Computed values

| Crystal | Space group | System | Method | Result |
|---|---|---|---|---|
| CaAl2Si2 | P-3m1 | (11-20) surface, 8.3 Å film | DFT-PBEsol | ionization potential 3.91 eV |
| Ca2H2ClBr | P4mm | substitutional S impurity at the Cl site, 1 in 4 | DFT-HSE06 | calculated widest gap in the density of states around EF 2.906 eV; calculated highest occupied to lowest unoccupied eigenvalue gap 1.274 eV; total magnetic moment per cell 0.999 μ_B; maximum site-projected spin moment 0.458 μ_B |